Calculated properties

HfO2 film on the Ge(001) substrate, O atom (bonded to 3 Hf at 2.06 to 2.26 Å; 4.0 Å from the defect's centre; 3.0 Å into the amorphous HfO2 from the interface) at a Ge dangling bond (backed by three Ge) with added Cl (charge 0; 0.2 Å into the amorphous HfO2 from the interface) in a stack; r²SCAN ΔSCF on HSE06 geometries (remark: atoms' shifts narrowly missed their lab check; one small model of the interface; includes a wider rearrangement of the stack); defect-induced shift in the O 1s binding energy of the same atom -0.29 eV
RuCp2 adsorbed on bare Si(111), with adatoms and rest atoms (2×2), coverage 0.65 per nm², intact; ωB97M-V//r²SCAN+rVV10 (remark: the same calculation in r2SCAN+rVV10 missed its lab check; partly dissociated, with a bond stretched by over 18%); E_slab+ads − E_slab − E_ads,free -2.03 eV
A-La2O3, N_{O} center, net spin 0 μB at charge +7 and 1 μB at charge +6, in a metastable form at charge +6; DFT-r2SCAN (remark: it has rearranged away from the named sites; one charge is never the lowest (negative U); an unsure charge correction; such values missed their lab check); E_rel (q = +7, from the q = +6 geometry) 1.07 eV; S (q = +7, from the q = +6 geometry) 55; effective phonon frequency ħΩ for charge state +7 in the +7/+6 configuration coordinate diagram 15 meV; E_rel (q = +6, from the q = +7 geometry) 0.96 eV; S (q = +6, from the q = +7 geometry) 48; effective phonon frequency ħΩ for charge state +6 in the +7/+6 configuration coordinate diagram 15 meV
alpha-quartz GeO2, P_{Ge}–Va_{O}, charge -1, C1 symmetry, local vibrational mode: the 2nd highest of 7, mainly a stretch of O-P; DFT-r2SCAN (remark: its lab check passed, but had no case like this); mode frequency (harmonic) 1058 1/cm; harmonic LVM frequency with one ¹⁶O located 1.55 Å from the defect P replaced by ¹⁸O 1023 1/cm
V_O with added S near the a-HfO2/a-In2O3 interface, 2.4 Å into the amorphous In2O3 from interface 1; HISS (remark: one site in one model; the glass itself may hold the carrier; the passivant doesn't stay bonded at the defect; a nearby site is lower; a lower state of another sort isn't counted; includes a wider rearrangement of the stack; the same calculation in HSE06 missed its lab check); +6/+4 CTL referenced to the VBM of amorphous In2O3 2.69 eV
gas-phase dissociation La(SiMe3)Cl2⁻ (rearranged) → LaCl2⁻ + SiMe3; ωB97M-V//ωB97X-D3(BJ) (remark: not checked against measurements); D(0 K) 2.32 eV
WN (space group Pm-3m), S bound to the W vacancy; r²SCAN+rVV10 on rescaled r²SCAN geometries (remark: not checked against measurements; the lowest interstitial has a host atom off its site, which may take a high barrier to reach; in the undisturbed crystal it would dissolve less, bind to vacancies more strongly and perhaps move faster); base-10 logarithm of the number of vacancies per host atom needed to bind half of the sulfur atoms at 100 °C -49.8; base-10 logarithm of the number of vacancies per host atom needed to bind half of the sulfur atoms at 400 °C -27.9; base-10 logarithm of the number of vacancies per host atom needed to bind half of the sulfur atoms at 800 °C -17.7
GaAlSb2 (space group P-4m2), As on Sb's site, an ordered alloy; DFT-HSE06; only stable charge state 0.00 e
wurtzite AlN, Pd_{Al} center, net spin 3 μB at charge 0 and 2 μB at charge -1; DFT-HSE06 (remark: such values missed their lab check); photoluminescence linewidth at 0 K for recombination of a conduction-band electron with the defect in charge state 0 0.51 eV; emission bandwidth at 0 K for hole capture by a center of charge -1 0.48 eV
thermal ALD of ruthenium films on the (0001) surface of ruthenium by successive exposures to [Ru(η4-C4H6)(η6-C6H5Et)], CH3CH2I and H2, doses: 10 Pa for 2 s then 100 Pa for 10 s then 100 Pa for 10 s, with 5 s purges, PhEt: ethylbenzene; a mean-field microkinetic model on optB88-vdW//rev-vdW-DF2 (worse than guessing on published processes) (remark: this model missed its lab check; the precursor already loosens a ligand as it lands; the model has no sink for the precursor's carbon, so any that stays limits growth; no growth of Ru, with solid C favoured; that may be false, as this functional puts deposition too far uphill); net growth per cycle (GPC) of Ru at 100 °C 0.011 atoms/nm²
nitrogen interstitial near the heterointerface of an amorphous SiO2 film on amorphous InGaZnO4, 1.8 Å into the amorphous InGaZnO4 from interface 2, bonded to 1 Ga + 2 O at charge +3, bonded to 1 In + 1 O + 1 Si + 1 Zn at charge -1; HISS (remark: one site in one model; one charge is only metastable; the glass itself may hold the carrier; includes a wider rearrangement of the stack; its depth differs with its charge; the same calculation in HSE06 missed its lab check); 0/-1 CTL referenced to the VBM of amorphous InGaZnO4 3.91 eV
Al(CH3)F(ads) → Al(CH3)(ads) + F(ads) on the Pt(111) surface; harmonic transition-state theory on optB88-vdW//rev-vdW-DF2 (remark: the same calculation in rev-vdW-DF2 missed its lab check on barriers; a bond is so stretched that an adsorbate may be little more than its pieces); decadic logarithm of the forward rate coefficient in s⁻¹ at 200 °C -7.5; decadic logarithm of the forward rate coefficient in s⁻¹ at 300 °C -3.8; decadic logarithm of the forward rate coefficient in s⁻¹ at 400 °C -1.2